TaNbMo2C2 (P3m1), Zr substituting for Ta, 1 in 4 / r2SCAN / substitution energy E$_{sub}$ -0.05 eV
BaAu2SnS4 (I222), P substituting for S, 1 in 16 / PBEsol / substitution energy E$_{sub}$ 1.31 eV
D022 niobium trialuminide, substitutional Ag impurity at the Al site (site 1 of 2), substituted fraction x = 1/27 / HSE06 / substitution energy E$_{sub}$ 1.83 eV
ordered Cd$_{0.6}$Hg$_{0.4}$Se (Cm), substitutional Te impurity at the Se site (site 3 of 5), substituted fraction x = 1/15 / r2SCAN / substitution energy E$_{sub}$ 0.39 eV
CuSr$_2$ (I4/mcm), substitutional Ni impurity at the Cu site, substituted fraction x = 1/8 / r2SCAN / substitution energy E$_{sub}$ 0.33 eV
Fe$_7$Ni$_2$Pt$_3$ (P2/m), substitutional Mo impurity at the Fe site (site 4 of 5), substituted fraction x = 1/14 / PET-OMat-S (machine-learned potential) / substitution energy E$_{sub}$ 0.21 eV
Cl$_5$Cs$_2$Sc (P4/mmm), substitutional Zr impurity at the Sc site, substituted fraction x = 1/4 / TM (remark: doubtful: it includes the strain energy of another functional's geometry) / substitution energy E$_{sub}$ 2.03 eV
PdRh$_2$ (P$\bar{3}$m1), substitutional Au impurity at the Pd site, substituted fraction x = 1/9 / MACE-MPA-0 (machine-learned potential) / substitution energy E$_{sub}$ 0.20 eV
K3Zn2F7 (I4/mmm), Sr substituting for K (12-fold site), 1 in 6 / OFR2 (remark: doubtful: it includes the strain energy of another functional's geometry) / substitution energy E$_{sub}$ -0.07 eV
NTiZr$_3$ (R$\bar{3}$m), substitutional Se impurity at the N site, substituted fraction x = 1/7 / SevenNet-0 (machine-learned potential) / substitution energy E$_{sub}$ 3.54 eV
Ge (P43212), Nb substituting for Ge (site 2 of 2), 1 in 24 / HSE06 (remark: doubtful: it includes the strain energy of another functional's geometry) / substitution energy E$_{sub}$ 2.76 eV
Cd$_6$S$_5$Se (R3), substitutional Ga impurity at the Cd site (site 1 of 4), substituted fraction x = 1/12 / r2SCAN (remark: doubtful) / substitution energy E$_{sub}$ 1.18 eV